Simulation summary

MACE-MPA-0 (machine-learned potential) run on intermetallic Pd4Cd3Al (I4/mmm) finished: softest optical mode frequency at q = 0 (negative if unstable) = 73.98 1/cm